Computed values

## (11$\bar{2}$0)-oriented CuInSn surface [No. 166], 6.7 Å slab
r2SCAN+SOC results
density of states within about 0.2 eV of the Fermi level: 0.469 states/eV per atom

## (11$\bar{2}$0)-oriented C$_{3}$Si$_{2}$Ta surface [No. 156], 5.6 Å slab
r2SCAN meta-GGA results
density of states within about 0.2 eV of the Fermi level: 0.368 states/eV per atom